First-principles data

According to r2SCAN, AgIn4Ga in I4/mcm, No. 140 has a volume of 23.5 Å³/atom.
According to r2SCAN, Y3Sc7 in C2/m, No. 12 has a nearest neighbours (Y–Sc) of 3.33 Å and a nearest neighbours (Sc–Sc) of 3.35 Å.
At the r2SCAN+U level, BaW4O12 in Im-3m, No. 229 shows a nearest neighbours (W–O) of 1.93 Å and a nearest neighbours (Ba–O) of 2.72 Å.
At the r2SCAN level, CsNa4Hg3F12 in Im-3, No. 204 shows a states at Fermi level with spin-orbit coupling of 0.75 per eV per atom.